Simulation summary

Formula; Symmetry; System; Method; Remark; Substitution energy [eV]
2H-YCuO2; P63/mmc; Ce substituting for Y, 1 in 8; PBEsol; doubtful; 1.0
Pd2NiZn; Fm-3m; Ag substituting for Pd, 1 in 16; PET-OMat-S (machine-learned potential); -; 0.6
monoclinic Mo₂W₃Ge₂Si₈; C2/m, no. 12; In on the Ge site (In(Ge)), 1 out of 6; PBEsol; -; 1.7
Ti5Te4; I4/m; Pt substituting for Ti (12-fold site), 1 in 15; PBEsol; -; 0.0
orthorhombic PdTl₂Cl₃Br; Amm2, no. 38; Zn on the Tl site (Zn(Tl)), 1 out of 8; r2SCAN; -; 1.5
Pd3In7; Im-3m; Cd substituting for In (4-fold site), 1 in 28; AM05; doubtful: it includes the strain energy of another functional's geometry; 0.3
cubic AlZnY₂; Fm3̄m, no. 225; Ga on the Zn site (Ga(Zn)), 1 out of 8; PET-OMat-S (machine-learned potential); -; -0.4
trigonal Mo₂NaRb₃O₈; P3̄m1, no. 164; W on the Mo site (W(Mo)), 1 out of 6; PBEsol; -; -0.5